Q: What does SCAN give for monoclinic W6Si3C2N (P2, No. 3) (+1% biaxial strain parallel to (001), zero out-of-plane strain)?
A: The calculated band gap is 0.00 eV.

Q: What does vdW-DF3-opt2 give for rhombohedral Ge3Bi2Te6 (R-3m, No. 166)?
A: The calculated band gap is 0.64 eV.
Experimentally, it has a band gap of 0.24 eV (0 K).

Q: What does PBEsol+DMFT give for hexagonal ScFe5 (P6/mmm, No. 191) (shear strain of +1.5% between the [1-100] and [11-20] directions)?
A: The calculated band gap is 0.00 eV.

Task: estimate the HSE06+D3(BJ) result for GeS (Imma) (at 6 GPa).
Answer: calculated band gap 0.64 eV
Experimentally, GeS (Pnma) at ambient pressure has a band gap of 1.8 eV (300 K).

Task: estimate the r2SCAN meta-GGA result for C15b Laves phase MgCu4Sn.
Answer: calculated band gap 0.00 eV

Q: What does HSE06 hybrid DFT give for monoclinic Nb3Mo2CrC2N4 (Cm, No. 8)?
A: The calculated band gap is 0.00 eV.

Task: estimate the EV93 result for monoclinic Mg5SnSTeSe4 (Cm, No. 8).
Answer: calculated band gap 1.00 eV

Q: What does HSE06 hybrid DFT give for tetragonal Pd20AgAu3 (I4/mmm, No. 139) (+1.6% [110] uniaxial strain)?
A: The calculated band gap is 0.00 eV.

Q: What does mBEEF give for tetragonal Ba2SrRuS6 (I4/m, No. 87)?
A: The calculated band gap is 0.26 eV.

Q: What does DFT (PBEsol) give for LaCo (Cmcm)?
A: The calculated band gap is 0.00 eV.

Task: estimate the PBEsol+DMFT result for tetragonal Ti2FeAuCo2Al2 (P-4m2, No. 115) ((001) in-plane biaxial strain of -1.5%).
Answer: calculated band gap 0.00 eV

Q: What does vdW-DF3-opt1 give for SbS2 (C2/m)?
A: The calculated band gap is 1.07 eV.

Q: What does DFT-LDA give for monoclinic Zr2NiS4 (Cm, No. 8)?
A: The calculated band gap is 0.00 eV.

Q: What does MS2 give for monoclinic K2S5 (C2/m, No. 12)?
A: The calculated band gap is 1.80 eV.

Q: What does GW (G₀W₀@HSE06) give for hexagonal SrNiO3 (P63/mmc) (at 6 GPa)?
A: The calculated band gap is 3.79 eV.

Q: What does PBEsol+SOC give for CoPtPdNi5 (P4/mmm)?
A: The calculated band gap is 0.00 eV.

Task: estimate the TM result for orthorhombic Pt5Zn3 (Cmmm, No. 65) (-1% [001] uniaxial strain).
Answer: calculated band gap 0.00 eV

Q: What does r²SCAN+rVV10 give for monoclinic C8H18N2Te4 (C2/m, No. 12)?
A: The calculated band gap is 0.85 eV.

Q: What does WC give for orthorhombic AuSi2 (Pbca, No. 61) (shear strain of +4.5% between the [100] and [001] directions)?
A: The calculated band gap is 0.00 eV.

Task: estimate the HSE06 hybrid DFT result for orthorhombic ordered Ti2MnRh2AuAl1.5Ga0.5 (Fmm2, No. 42) (-1.5% [010] uniaxial strain).
Answer: calculated band gap 0.00 eV

Task: estimate the HSE06 hybrid DFT result for monoclinic Cu4MnSi2S7 (C2, No. 5).
Answer: calculated band gap 2.56 eV

Q: What does GLLB-SC give for Ba2TiSnO6 (Fm-3m) (-1.5% biaxial strain in the (001) plane)?
A: The calculated band gap is 5.40 eV.

Task: estimate the DFT (PBEsol) result for Si4GeSn3 (P3m1) (-1.6% biaxial strain in the (0001) plane).
Answer: calculated band gap 0.00 eV

Q: What does r²SCAN+rVV10 give for tetragonal Sc5P4S (I4/mmm, No. 139)?
A: The calculated band gap is 0.00 eV.

Task: estimate the HSE06@PBE result for K4HgP2 (R-3m) (+0.5% biaxial strain in the (11-20) plane).
Answer: calculated band gap 1.56 eV

Q: What does MN12-SX give for tetragonal NaGaS2 (I-42d, No. 122)?
A: The calculated band gap is 3.71 eV.

Task: estimate the HSE06+D3(BJ) result for trigonal ordered Ga0.875Al0.125Te0.25Se0.75 (P3m1, No. 156) (-2% [1-100] uniaxial strain).
Answer: calculated band gap 1.36 eV

Task: estimate the DFT (PBEsol) result for rhombohedral KLi2LaBr6 (R3, No. 146).
Answer: calculated band gap 3.89 eV

Q: What does r2SCAN meta-GGA give for Gd2Pd6In (P-3m1) (-0.75% uniaxial strain along [0001])?
A: The calculated band gap is 0.00 eV.

Task: estimate the GFN1-xTB (tight binding) result for orthorhombic MgTi2O4 (Cmcm, No. 63) (+3% biaxial strain parallel to (001), zero out-of-plane strain).
Answer: calculated band gap 0.00 eV

Q: What does mBJ give for RbPbGeO3F (P-6m2)?
A: The calculated band gap is 4.27 eV.

Q: What does HSE06 hybrid DFT give for Ag8SF6 (R-3)?
A: The calculated band gap is 1.13 eV.